First-principles data

Formula, Case, Theory, Remark, Ionization energy [eV]
SnGeSe2, "sheet, +1% uniaxial strain along a shortest lattice vector", DFT (PBE), "doubtful: the k-points may have missed a band edge, or a crossing of bands", 4.80
MoWSe4, sheet, PW91, -, 5.26
ZrAsBr, "ultrathin sheet, +1.2% in-plane uniaxial strain perpendicular to the shortest lattice vector", DFT (PBEsol), doubtful, 5.19
SnSSe, ultrathin sheet, RPBE, doubtful, 6.39
GaN (gallium(III) nitride), ultrathin sheet, HSE06 hybrid DFT, -, 6.09
Bi5SbSe9, sheet, LAK, doubtful, 5.87
ordered Sn0.5Ge0.5SSe, ultrathin sheet, rSCAN, doubtful, 6.55
SnSc2Se4, ultrathin sheet, DFT (PBE), doubtful, 5.31
WSSe, ultrathin sheet, HSEsol, doubtful, 6.25
As2S3 (arsenic(III) sulfide), "ultrathin sheet, +2% in-plane uniaxial strain perpendicular to the shortest lattice vector", HSE06@PBE, -, 6.25
WS2 (tungsten disulphide), "ultrathin sheet, biaxial in-plane strain ε = +1.6%", r2SCAN meta-GGA, -, 5.77
CdBr2 (cadmium(II) bromide), ultrathin sheet, DFT (PBE), -, 7.30
ordered MoSe0.5S1.5, "ultrathin sheet, biaxial in-plane strain ε = -0.8%", HSE03, doubtful, 5.80
InSe (indium monoselenide), ultrathin sheet, r2SCAN meta-GGA, -, 6.22
BP, sheet, PBE+D3(BJ), -, 5.31
ordered GaSe0.5S0.5, ultrathin sheet, r2SCAN meta-GGA, doubtful, 6.40
MoSe2 (molybdenum diselenide), "ultrathin sheet, biaxial in-plane strain ε = -1%", DFT (PBEsol), -, 5.31
PbZnSe2, "ultrathin sheet, biaxial in-plane strain ε = +4.5%", PBE0@PBE, doubtful, 6.86
Bi2Te3 (bismuth(III) telluride), ultrathin sheet, r2SCAN meta-GGA, -, 5.66
CuTe2Br, "ultrathin sheet, cell parameters taken from CuTe2Cl", PBE+D3(BJ), -, 4.95
Bi3InSe3Te3, ultrathin sheet, DFT (PBE), doubtful, 5.60
Bi4OSe5, ultrathin sheet, r2SCAN meta-GGA, doubtful, 5.98
PbS, "sheet, on the lattice of SnS", DFT-LDA, doubtful, 4.37
GeBiSbTe4, "ultrathin sheet, biaxial in-plane strain ε = +2%", PBE0@PBE, doubtful, 5.28